Computed values

r2SCAN predicts that ZnCdSi₂P₄ in I4̄ has a net moment of 0.00 μB per atom.

r2SCAN predicts that Co₃Zn₂O₈ in P6₃mc (remark: the magnetic order is undecided) has a net moment of 0.23 μB per atom.

r2SCAN gives CdSb₂O₆ in P3̄1m a net moment of 0.00 μB per atom.

HSE06+D3 gives kyawthuite (bismuth antimonate) a net moment of 0.00 μB per atom.

r2SCAN+rVV10 predicts that GaSc₂P in Cmcm has a net moment of 0.00 μB per atom.

r2SCAN gives SnCdRb₂O₄ in I4̄ a net moment of 0.00 μB per atom.

r2SCAN gives tin dioxide (SnO₂) in P3₁21 a net moment of 0.00 μB per atom.

HSEsol gives AlGa₂AsSe₃ in Cm a net moment of 0.00 μB per atom.